According to r²SCAN+U, Nb1 O4 Sb1 [Cc, monoclinic] has a net magnetic moment of 0.00 μB per atom.

According to r²SCAN+U, Co1 F6 Fe1 [P4_2nm, tetragonal] has a net magnetic moment of 0.12 μB per atom.

At the r²SCAN+U level, Cs3CoCl5 [I4/mcm] (remark: the magnetic order is undecided) shows a net magnetic moment of 0.33 μB per atom.

According to PBE, Co2 Ge2 Th1 [I4/mmm, tetragonal] has a net magnetic moment of 0.26 μB per atom.